Computed values

a shorted capacitor of polar (Pca21) ZrO2 (001) between Co-ended CoSi2(001) electrodes, 8 cation planes thick, fluorite-type CoSi2 strained to fit the film, abrupt single-domain model, polarization counted from cubic fluorite, polarized from bottom to top, with one O moved from the film's outermost layer into the electrode at the bottom interface, one per 53 Å², neutral cell by r2SCAN+rVV10 (remark: not checked against measurements) → shortest vacancy–Zr distance after geometry optimization 2.01 Å, shortest vacancy–Si distance after geometry optimization 2.39 Å, shortest vacancy–O distance after geometry optimization 2.30 Å, shortest vacancy–Co distance after geometry optimization 1.83 Å, relaxed d_min(O–Si) for the moved O 1.68 Å, distance from the moved O to the nearest O (after relaxation) 2.49 Å